DFT results

1. tetragonal Mg4Ni3Sn8 [P-4m2]: DFT (r2SCAN) Ni 3d projected DOS at the Fermi level (states/eV per Ni atom) 0.54, Sn 5s projected DOS at the Fermi level (states/eV per Sn atom) 0.075, Sn 5p projected DOS at the Fermi level (states/eV per Sn atom) 0.51